Simulation summary

Ba-doped polar orthorhombic ZrO2 (Pca2₁) with Ba on 3.12% of cation sites and charge-compensating vacancies on 1.56% of O sites, (111) epitaxial film, 0% biaxial strain, alloy modeled by one Zr31BaO63 SQS; r2SCAN+rVV10; average Bader charge of Ba: 1.53 e; average Bader charge of Zr: 2.68 e; average Bader charge of O: -1.34 e
Ba-doped polar orthorhombic Hf0.5Zr0.5O2 (Pca2₁) with Ba on 3.12% of cation sites and charge-compensating vacancies on 1.56% of O sites, (111) epitaxial film, +2% biaxial strain, alloy modeled by one Zr16Hf15BaO63 SQS; r2SCAN+rVV10; average Bader charge of Ba: 1.54 e; average Bader charge of Hf: 2.73 e; average Bader charge of Zr: 2.68 e; average Bader charge of O: -1.36 e